Calculated properties

r²SCAN+rVV10 predicts that the etch step *Al + *NH2 + HF(g) → *Al-F + NH3(g) (HF turning NH2 into NH3; once the site has reacted with 1 HF) on AlN(10-10) surface passivated with one fluorine atom on every top-layer aluminum and one hydrogen atom on every top-layer nitrogen (lateral cell size: 0.93 nm²) has a zero-point correction to the adsorption energy before reaction of 0.08 eV and a zero-point correction to the reaction energy (from the separated reactants to the separated products) of -0.01 eV. r²SCAN+rVV10 gives the reaction O-H* + TiCp(NMe2)3 → O-Ti(C5H5)(NMe2)2* + HNMe2 (first ligand exchange) on SiO2(101) (α-cristobalite, 4.9 single silanols/nm²) (computational cell spanning 1.63 nm^2) a zero-point correction to the adsorption energy before reaction of 0.00 eV and a zero-point correction to the reaction energy (from the separated reactants to the separated products) of 0.01 eV.